Within r2SCAN with semicore states, an In atom (bonded to 5 O at 2.00 to 2.27 Å) in low-density a-InGaZnO4 (ρ = 4.75 g/cm³) (defect-free, melt-quenched sample 5) (remark: such values missed their lab check, which had only other elements; a learned potential made the glass) is found to have a quadrupole coupling constant C_Q of ¹¹⁵In of -341 MHz.